[DFT-r2SCAN] Ta [Im-3m], sheared along [-1-11] on (112) with all other stress components relaxed to a constant 2 GPa hydrostatic tension, stress and strain in excess of their hydrostatic values: stiffness of the softest long-wavelength acoustic mode at a shear strain of 10.5% = 28.0 GPa, stiffness of the softest long-wavelength acoustic mode at a shear strain of 14% = 13.7 GPa
[DFT-r2SCAN] Ga2O3 [C2/m], β-gallia-type structure, axes b < c < a, β = 104°, in hydrostatic tension: stiffness of the softest long-wavelength acoustic mode at 3% mean linear strain = 15.1 GPa
[DFT-r2SCAN] Cu [Fm-3m], tensile axis ∥ [100], all other σ_ij = 0 (remark: past the first instability in r2SCAN): minimum eigenvalue of the acoustic tensor at 10% tensile strain = -1.7 GPa, minimum eigenvalue of the acoustic tensor at 15% tensile strain = -11.9 GPa, minimum eigenvalue of the acoustic tensor at 22.5% tensile strain = -22.6 GPa, minimum eigenvalue of the acoustic tensor at 30% tensile strain = -27.8 GPa
[DFT-r2SCAN] Al2O3 [R-3c], α-Al2O3 structure type, compressed along [0001] under uniaxial stress conditions: stiffness of the softest long-wavelength acoustic mode at 20% compressive strain = 114.3 GPa, stiffness of the softest long-wavelength acoustic mode at 22% compressive strain = 64.2 GPa
[DFT-r2SCAN] Si3N4 [P63/m], β-Si3N4-type structure, in compression along [0001], other stresses relaxed (remark: past the first instability in r2SCAN): stiffness of the softest long-wavelength acoustic mode at 12% compressive strain = -6.7 GPa, stiffness of the softest long-wavelength acoustic mode at 14% compressive strain = -35.9 GPa, stiffness of the softest long-wavelength acoustic mode at 16% compressive strain = -68.9 GPa, stiffness of the softest long-wavelength acoustic mode at 25% compressive strain = -714.8 GPa
[DFT-r2SCAN] W [Im-3m], (111) biaxial tension, equal in-plane strains, zero out-of-plane normal stress (remark: past the first instability in r2SCAN): effective elastic constant of the slowest sound wave at a biaxial strain of 12% = 35.8 GPa, effective elastic constant of the slowest sound wave at a biaxial strain of 14% = 27.0 GPa, effective elastic constant of the slowest sound wave at a biaxial strain of 16% = 20.3 GPa
[DFT-r2SCAN] HfO2 [P21/c], baddeleyite structure, axes a < b < c, β = 100°, in tension along [100], other stresses relaxed: minimum eigenvalue of the acoustic tensor at 11.2% tensile strain = 32.4 GPa
[DFT-r2SCAN] Al [Fm-3m], shear plane (111), shear direction [11-2], remaining stresses zero (remark: past the first instability in r2SCAN): stiffness of the softest long-wavelength acoustic mode at a shear strain of 17.5% = 6.7 GPa